DFT results

Q: What does r2SCAN give for C2 Co1 Sm1 (space group No. 38)?
A: The electrical resistivity at 300 K is 59 uOhm cm.

Task: estimate the PBEsol with spin–orbit coupling result for Cu2 Ge1 Te3 (space group No. 44).
Answer: electrical resistivity at 300 K 74 uOhm cm
When Cu2 Ge1 Te3 (phase not stated) is measured, the resistivity is 714.3 μΩ cm (298 K, conductivity, metallic).

Q: What does r2SCAN give for Nb1 Pd2 (space group No. 71)?
A: The electrical resistivity at 300 K is 12 uOhm cm.

Task: estimate the r2SCAN result for YZn3 (space group Pnma).
Answer: electrical resistivity at 300 K 36 uOhm cm

Task: estimate the r2SCAN result for Ir2 Ni1 (space group No. 71).
Answer: electrical resistivity at 300 K 11 uOhm cm

Q: What does PBEsol give for Co3 Cu1 N1 (space group No. 221)?
A: The electrical resistivity at 300 K is 47 uOhm cm.

Task: estimate the r2SCAN result for Ti1 W3 (space group No. 225).
Answer: electrical resistivity at 300 K 8 uOhm cm

Q: What does PBEsol with spin–orbit coupling give for L12 ZrIr₃?
A: The electrical resistivity at 300 K is 12 uOhm cm.

Task: estimate the r2SCAN result for Ge4 La1 Rh6 (space group No. 187).
Answer: electrical resistivity at 300 K 28 uOhm cm

Q: What does PBEsol with spin–orbit coupling give for SrSn (space group Cmcm)?
A: The electrical resistivity at 300 K is 44 uOhm cm.

Task: estimate the PBEsol with spin–orbit coupling result for Cu2 Hf1 In1 (space group No. 225).
Answer: electrical resistivity at 300 K 13 uOhm cm

Task: estimate the PBEsol with spin–orbit coupling result for half-Heusler MgCuSb (space group F-43m).
Answer: electrical resistivity at 300 K 20 uOhm cm